Simulation summary

According to r²SCAN, orthorhombic DyWC₂ [Pnma, orthorhombic] has a bulk modulus of 220 GPa.
At the r²SCAN level, orthorhombic ZrTi₅Zn₆ [Immm, orthorhombic] shows a bulk modulus of 111 GPa.